When pristine fcc Cu (tensile test along the (001) normal at 0 K with fixed in-plane lattice parameters and no shear, slip prevented by using the smallest cell, tension taken as positive) is calculated with RPBE, the axial stress at an applied strain of 0% is -0.1 GPa, the axial stress at an applied strain of 3% is 4.0 GPa, the axial stress at an applied strain of 6% is 7.7 GPa, the axial stress at an applied strain of 9% is 10.8 GPa, the axial stress at an applied strain of 12% is 13.3 GPa and the axial stress at an applied strain of 15% is 15.3 GPa.